Q: What does PBEsol give for GaB4NP4 (R3m)?
A: The density of states within about 0.2 eV of the Fermi energy is 0.167 states/eV per atom.

Task: estimate the r2SCAN result for ordered NiSi0.5Ge0.5 (Fm-3m) (at 4 GPa).
Answer: density of states within about 0.2 eV of the Fermi energy 0.345 states/eV per atom and average electron speed at the Fermi level 6.720 10⁵ m/s

Task: estimate the optB88-vdW result for NaGaO2 (R-3m).
Answer: computed direct band gap 1.337 eV

Q: What does HSE06+D3 give for C12H12Br2Cl2CuN2 (P-1)?
A: The magnetization M is 0.03 μB per atom.